First-principles data

Formula  Case  Theory  Remark  Integrated IR absorption intensity per cell, polarised along the surface normal [km/mol]
α-cristobalite SiO2(101) with a single-silanol density of 4.9 nm⁻²  band of the bend of OH bonded to Hf and Si (one mode per cell) at the reacting site after the step Al-O-H* + HfCl4 → Al-O-HfCl3* + HCl (earlier: AlMe3 monomer binds at O-H and loses Me as CH4, then H2O replaces the grafted group's Me with OH, releasing CH4 (twice)), cell covering 1.6 square nanometres  rev-vdW-DF2  not checked against measurements; the product may have lower forms  17